Simulation summary

compound	space group	system	measured	theory	remark	result
SnGeSeO3	-	free-standing 2D crystal	-	HSE06	-	electron affinity 4.3 eV
Cd4Mg2S3Se3	P-3m1	point defect Br_S (next to 6 Mg), 1/9 substitution	-	MACE-MPA-0 (machine-learned potential)	-	substitution energy -0.1 eV
CdI2-type PdTe2	-	(10-10) surface plane, 7.1 Å thick layer	-	LDA	doubtful: it includes the strain energy of another functional's geometry	surface energy 0.6 J/m2
L12 PtFe3	-	(111) surface plane, 4.3 Å thick layer	-	MEAM (force field)	-	surface energy 2.3 J/m2
Hf2NP	R-3m	-	-	PBE	-	formation energy -1.4 eV/atom
HfSSe	P2/m	free-standing 2D crystal, N = 3 layers	-	PBE0@PBE	-	computed band gap 1.9 eV
Fe4Co6AlGa	I4/mmm	-	-	PET-OMat-S (machine-learned potential)	-	volume 12 Å³/atom
VNbO4	I41md	(110) surface plane, 4.7 Å thick layer	-	PBEsol	-	ionization energy 5.1 eV
ReMoP2I2	Pmc21	-	-	optB86b-vdW	-	density of states within about 0.4 eV of the Fermi level 0.548 states/eV per atom
cubic SrTiO3	-	-	band gap = 3.2 eV (cubic perovskite)	HSE06	-	computed band gap 3.2 eV
MgAgAs-type YAuPb	-	(110) surface plane, 11.9 Å thick layer	-	revPBE	doubtful: it includes the strain energy of another functional's geometry	surface energy 0.8 J/m2
Zr2WMoAl12	Pmmm	-	-	AM05	-	density of states within about 0.4 eV of the Fermi level 0.348 states/eV per atom